{"formula": "H_i near the interfaces of the Hf0.5Zr0.5O2/SiO2/Si(001) stack", "case": "1.5 Å into the amorphous Hf0.5Zr0.5O2 from interface 3, the second interface of SiO2 with Hf0.5Zr0.5O2, bonded to 1 O at charge +1, bonded to 1 Hf at charge -1", "xc": "HSE06", "remark": "one site in one model; this method missed its lab check; includes rebonding", "ΔQ (+1/-1) [amu^½ Å]": 13.2}
{"formula": "InP", "case": "V_P, total magnetization (μB): 1 for q = 0, 0 for q = -1", "xc": "DD-r2SCAN", "remark": "one charge is never the lowest (negative U)", "ΔQ (0/-1) [amu^½ Å]": 5.80, "largest atom displacement on changing charge state, 0/-1 [Å]": 0.24}
{"formula": "m-ZrO2", "case": "Ru_Zr, total magnetization (μB): 0 for q = -2, 1 for q = -3", "xc": "r2SCAN", "remark": "one charge is never the lowest (negative U); one charge would lose its carrier to a band", "ΔQ (-2/-3) [amu^½ Å]": 10.25, "largest atom displacement on changing charge state, -2/-3 [Å]": 0.95}
{"formula": "H_i near the SiO2/Si-strained Si0.75Ge0.25(110) interface", "case": "host a-SiO2, depth from interface 2: 5.2 Å, bonded neighbors: 1 O at q = +1, 1 Si at q = -1", "xc": "HSE06", "remark": "one site in one model; one charge is only metastable; its depth differs with its charge; this method missed its lab check; includes rebonding", "ΔQ (+1/-1) [amu^½ Å]": 5.6}